First-principles data

According to r²SCAN, Sn hopping between interstitial positions in ferroelectric orthorhombic hafnium oxide (path: the lowest for long-range travel along one line, charge 0) (remark: a rival form or path lies close; not checked against measurements) has a diffusion barrier at -1.5% volume change under isotropic (hydrostatic) strain of 1.471 eV, a diffusion barrier at +1.5% volume change under isotropic (hydrostatic) strain of 1.542 eV, a hopping barrier for (001) biaxial strain of -2% of 1.432 eV, a hopping barrier for (001) biaxial strain of +2% of 1.502 eV, a migration barrier E_m, uniaxially stressed along [100] to -1% strain of 1.526 eV and a migration barrier E_m, uniaxially stressed along [100] to +1% strain of 1.507 eV. According to r²SCAN, migration of the O(N)–V(N) pair in w-aluminum nitride (path: the lowest for long-range travel within one plane, charge +2) (remark: the pair may not be bound; a rival form or path lies close; a doubtful electronic state; not checked against measurements) has a diffusion barrier at -1.5% volume change under isotropic (hydrostatic) strain of 4.463 eV, a diffusion barrier at +1.5% volume change under isotropic (hydrostatic) strain of 4.376 eV, a hopping barrier for (001) biaxial strain of -2% of 4.524 eV, a hopping barrier for (001) biaxial strain of +2% of 4.292 eV, an E_m under [100] uniaxial stress at -1% strain (most favourable orientation) of 4.345 eV and an E_m under [100] uniaxial stress at +1% strain (most favourable orientation) of 4.330 eV. At the r²SCAN level, N migration by the vacancy mechanism in β-Ga2O3 (C2/m) (path: the lowest for long-range travel along one line, on O's site, paired with a vacancy of O, charge +1) (remark: a rival form or path lies close; not checked against measurements) shows a diffusion barrier at -1.5% volume change under isotropic (hydrostatic) strain of 2.341 eV, a diffusion barrier at +1.5% volume change under isotropic (hydrostatic) strain of 2.345 eV, a hopping barrier for (001) biaxial strain of -2% of 2.299 eV, a hopping barrier for (001) biaxial strain of +2% of 2.355 eV, a migration barrier E_m, uniaxially stressed along [100] to -1% strain of 2.396 eV and a migration barrier E_m, uniaxially stressed along [100] to +1% strain of 2.301 eV. According to r²SCAN, W migration by the interstitial mechanism in HfSiO4 (I41/amd) (path: the lowest for long-range travel along one line, charge +2) (remark: the supercell may bias an open shell's anisotropy; not checked against measurements) has a diffusion barrier at -1.5% volume change under isotropic (hydrostatic) strain of 1.169 eV, a diffusion barrier at +1.5% volume change under isotropic (hydrostatic) strain of 1.020 eV, a hopping barrier for (001) biaxial strain of -2% of 1.383 eV, a hopping barrier for (001) biaxial strain of +2% of 0.768 eV, an E_m under [100] uniaxial stress at -1% strain (most favourable orientation) of 1.227 eV and an E_m under [100] uniaxial stress at +1% strain (most favourable orientation) of 1.073 eV.